According to r²SCAN, nickel substituting for palladium (8-fold site) in Mg₃Pd₄Al₂ (P-3m1, No. 164) (1/16 substitution) has a density of states within about 0.4 eV of the Fermi level of 0.363 states/eV per atom.
At the PBEsol level, Se substituting for Sb (site 5 of 5) in Ga5AlPSb5 (P1) (1 in 10) (remark: doubtful) shows a substitution energy of -0.5 eV.
At the MVS level, neutral interstitial arsenic in In₄GaAsSb₄ (R3m, No. 160) (30-atom supercell) (remark: doubtful: a missing or small moment may come from starting with too little spin, or none) shows a density of states within about 0.4 eV of the Fermi level of 0.108 states/eV per atom.
According to SCAN+rVV10, La₃NTeSe (010) (P2₁/m, No. 11) (6.3 Å slab) has a calculated band gap of 0.0 eV.
At the PET-MAD-S 1.6 (machine-learned potential) level, NbRhAu (110) (I4mm, No. 107) (9.5 Å slab) shows a surface energy of 1.8 J/m2.
According to HSE06+D3, a free-standing 2D crystal of HfZrS₂Se₂ (P2₁/m, No. 11) (4 monolayers) has a cleavage energy of 0.3 J/m2.
At the optB88-vdW level, germanium substituting for niobium in tetragonal potassium metaniobate (1/8 substitution) shows a calculated widest gap near the Fermi level of 1.981 eV and a calculated gap between filled and empty levels of 0.000 eV.
According to r²SCAN, MgFeAlO₄ (Imma, No. 74) (remark: not the ground state) has a volume of 10 Å³/atom.
At the evGW0@PBEsol level, a sheet of Bi2S2Te (R3m) (2 layers) shows a calculated band gap of 0.9 eV.
According to LDA, mercury substituting for indium (4-fold site) in MgLa₂Zn₄In₃ (C222, No. 21) (1/9 substitution) (remark: doubtful: it includes the strain energy of another functional's geometry) has a substitution energy of 0.1 eV.
According to MACE-MPA-0 (machine-learned potential), Ca3Ni2Ga3 (C2/m) has a shear modulus (Hill average) of 24.17 GPa, a Young's modulus (Hill average) of 60.89 GPa, a Poisson's ratio (Hill average) of 0.260, a longitudinal speed of sound in a polycrystal of 4.194 km/s, a transverse speed of sound in a polycrystal of 2.390 km/s and an elastic Debye temperature of 282.6 K.
According to HLE16, YAlN₂ (P4/mmm, No. 123) has a mean electron mass of 0.12 m_e.